Calculated properties

r2SCAN predicts that As at the S position (As$_{S}$) in chalcopyrite CuInS$_2$ (site fraction 1/16) has a lattice parameter a of 5.520 angstrom, a lattice constant c of 11.22 angstrom, a ⟨d⟩ from the doped site to its 4 NNs of 2.455 angstrom and a volumetric strain based on volume per atom of 0.777 %. r2SCAN gives a (010)-oriented MnPt$_5$ surface (Cmmm) (11.7 Å thick) (remark: doubtful: it includes the strain energy of another functional's geometry) a surface energy per unit area of 1.8 J/m².